orthorhombic TiIrO4 (Cmmm, no. 65) by DFT (PBEsol) => formation energy from the elements -1.9 eV per atom
monoclinic OsFeNi2B4 (Pm, no. 6) by PET-OMat-S (machine-learned potential) (remark: doubtful: the cell and its end members may not have kept one structure) => OsFe3B4–OsNi3B4 mixing energy (Pm endmembers as reference) 6.300 meV/atom
InGaAlSb3 (P3m1), neutral F interstitial, 24-atom cell by PBE+D3 (remark: doubtful) => net magnetic moment of the simulation cell (spin only) 0.444 Bohr magnetons, max. atomic spin moment m_s 0.205 Bohr magnetons
trigonal ordered AlP0.5As0.5 (P3m1, no. 156) by GFN1-xTB (tight binding) => cell volume per atom 21 Å³/atom